DFT results

DFT (r2SCAN) predicts that Au$_{7}$AgIn$_{6}$Sn$_{2}$ in Pmm2, no. 25 has a mean density of states in a window of roughly ±0.4 eV centred on E$_{F}$ of 0.315 states/eV per atom.

DFT (r2SCAN) gives SrCa8Pd6 in R-3 a mean density of states in a window of roughly ±0.4 eV centred on E$_{F}$ of 0.436 states/eV per atom.

DFT-PBEsol gives Pt$_{W}$ (12-fold site) in A15 wolfram (1 out of 32) a mean density of states in a window of roughly ±0.4 eV centred on E$_{F}$ of 0.503 states/eV per atom.

DFT-PBEsol predicts that Li2RhGa in F-43m has a mean density of states in a window of roughly ±0.4 eV centred on E$_{F}$ of 0.318 states/eV per atom.

r2SCAN+rVV10 predicts that Ir substituting for Hf in Hf2S in P63/mmc (1 in 16) has a mean density of states in a window of roughly ±0.4 eV centred on E$_{F}$ of 0.406 states/eV per atom.

vdW-DF3-opt2 gives Zr$_{4}$CoNi$_{3}$Bi$_{4}$ in P-43m, no. 215 a mean density of states in a window of roughly ±0.4 eV centred on E$_{F}$ of 0.644 states/eV per atom.

hybrid DFT (HSE06) gives H$_{i}$ (q = 0) in AlGa in R-3m, no. 166 (-1.5% biaxial strain in the (0001) plane (cubic {111}), 32-atom supercell) a mean density of states in a window of roughly ±0.4 eV centred on E$_{F}$ of 0.341 states/eV per atom.

DFT (r2SCAN) predicts that a neutral Ba interstitial in BaZnIn6 in P4/mmm (32-atom cell) has a mean density of states in a window of roughly ±0.4 eV centred on E$_{F}$ of 0.314 states/eV per atom.